First-principles data

| Crystal | Case | Method | net restoring force F acting on the recoiling GeH<sub>2</sub> at 13.99 fs [eV/Å] | net restoring force F acting on the recoiling GeH<sub>2</sub> at 27.19 fs [eV/Å] | net restoring force F acting on the recoiling GeH<sub>2</sub> at 44.79 fs [eV/Å] | net restoring force F acting on the recoiling GeH<sub>2</sub> at 71.19 fs [eV/Å] | net restoring force F acting on the recoiling GeH<sub>2</sub> at 118.8 fs [eV/Å] | net restoring force F acting on the recoiling GeH<sub>2</sub> at 176.91 fs [eV/Å] |
|---|---|---|---|---|---|---|---|---|
| (100) face of Si<sub>0.5</sub>Ge<sub>0.5</sub>, 2×1 reconstructed and covered with one hydrogen per dimer atom, after gaining 2.4 HCl units per square nanometer | recoil ejection of GeH2 from the surface, 6.415 eV center-of-mass recoil of GeH<sub>2</sub> along the outward normal, with its Ge atom 3.18 Å below the highest atom and 2 Ge-Si bonds to the substrate, cell area 1.22 nm², T = 0 K, one trajectory | r2SCAN molecular dynamics | 2.85 | 3.41 | 3.30 | 2.40 | -0.12 | 0.28 |